{"formula": "ordered Mg0.25Cd0.25Hg0.5Te", "sg": "No. 160", "case": "(11-20)-oriented surface, thickness t = 6.9 Å", "xc": "DFT (r2SCAN)", "EA [eV]": 3.81}
{"formula": "SnPS3", "case": "Tl atom occupying a Sn lattice site in a sheet, 16.7% Tl substitution", "xc": "hybrid DFT (HSE06)", "remark": "doubtful: the k-mesh, or the interpolation on it, may be too coarse", "EA [eV]": 5.63}
{"formula": "MgSnGe2O6", "sg": "R3", "case": "sheet, 2 layers", "xc": "vdW-DF2", "remark": "doubtful", "EA [eV]": 3.11}
{"formula": "ZnRh2Ba", "sg": "No. 160", "case": "(11-20)-oriented surface, thickness t = 4.4 Å", "xc": "HISS+SOC", "remark": "doubtful", "EA [eV]": 3.57}
{"formula": "Pt2S3Se", "sg": "C2/m", "case": "sheet, 2 layers", "xc": "HSEsol", "EA [eV]": 4.58}
{"formula": "BiKSSe", "sg": "No. 160", "case": "(11-20)-oriented surface, thickness t = 4.2 Å", "xc": "WC", "EA [eV]": 2.30}
{"formula": "ordered In0.6Al0.4P0.2As0.8", "sg": "No. 44", "case": "(100)-oriented surface, thickness t = 6.2 Å", "xc": "DFT (LDA)", "EA [eV]": 4.85}
{"formula": "Cd4HgS4Se", "sg": "R3m", "case": "(11-20) surface, 4.2 Å film", "xc": "HISS+SOC", "EA [eV]": 3.57}